formula & symmetry & system & theory & calculated largest energy gap near the Fermi level [eV] & calculated HOMO-LUMO gap [eV] \\
\hline
B$_2$Te$_5$ & I4/m, no. 87 & - & r2SCAN meta-GGA & 1.040 & 1.040 \\
Hf$_2$ZrTiO$_8$ & Pm, no. 6 & neutral zirconium interstitial, periodic cell with 24 atoms & DFT (PBE) & 2.396 & 0.171 \\